DFT results

At the PBE0-D3(BJ)/SMD//B3LYP-D4 level, the breaking of the Si-O bond in a cluster model of SiO2, Si(OH)3-OSi(OH)3, on reaction with HCl in the aqueous phase (associative mechanism, 3 additional explicit waters, preformed etchant complex at 1 mol/L) (remark: this method missed its lab check) shows a Gibbs free energy of the reactant complex relative to the separated reactants at 25 °C of -8.5 kJ mol⁻¹, a G_rel of the 1st TS (Si–Cl formation with 2-fold H transfer, 25 °C, separated reactants as reference) of 68.3 kJ mol⁻¹, a ΔGIM relative to the sum of the isolated reactants (adduct intermediate, T = 25 °C) of 69.3 kJ mol⁻¹, a Gibbs free energy change ΔG on going from the separated reactants to the second TS (Si–O scission) at 25 °C of 84.0 kJ mol⁻¹ and a ΔG of the product complex vs. separated reactants (25 °C) of 48.0 kJ mol⁻¹. At the r2SCAN+rVV10 level, wurtzite Al0.75Sc0.25N alloyed with Ca at 2.08% of the metal sites and O at 2.08% of the non-metal sites (zero stress, one Al35Sc12CaN47O special quasirandom structure (SQS)) shows a cell volume per cation of 22.65 Å³, a c/a ratio of 1.551 and a ⟨u⟩ of 0.3915.